Q: What does PBE give for CuMnP (copper manganese phosphide) (P4/nmm, tetragonal) (under uniaxial strain of +2.4% in the [100] direction)?
A: The net magnetization is 0.00 μB per atom.

Task: estimate the LDA result for Al1 Bi1 O6 Sc1 Ti1 (R3, rhombohedral) ((0001) biaxial strain, ε = +1.6%).
Answer: net magnetization 0.00 μB per atom

Task: estimate the PBEsol result for D03 Fe3Ga (Fm-3m) (spins ferromagnetic).
Answer: net magnetization 1.50 μB per atom

Task: estimate the r2SCAN result for Cd3Mn3B4O12 (R3).
Answer: net magnetization 0.23 μB per atom

Q: What does PW91 give for Li₈VO₆ (lithium vanadium oxide) (R-3, rhombohedral) ((0001) biaxial strain, ε = +1.5%)?
A: The net magnetization is 0.07 μB per atom.

Q: What does r2SCAN give for Cr₃Ag₄CuO₈ (chromium silver copper oxide) (P2, monoclinic)?
A: The net magnetization is 0.07 μB per atom.

Task: estimate the PBE result for intermetallic GdInPb (P6₃/mmc, hexagonal).
Answer: net magnetization 2.38 μB per atom

Q: What does PBE give for intermetallic MnFe₂ (P-3m1, trigonal) ((0001) biaxial strain, ε = -0.75%)?
A: The net magnetization is 1.68 μB per atom.